First-principles data

## Co (space group Fm-3m, No. 225), Mn_Co-H_i pair, supercell of 108 sites, pair distance 1.84 Å, 4 shared host neighbours, H with 5 neighbouring Co
DFT (r2SCAN) results
minimum H-Co distance: 1.77 angstrom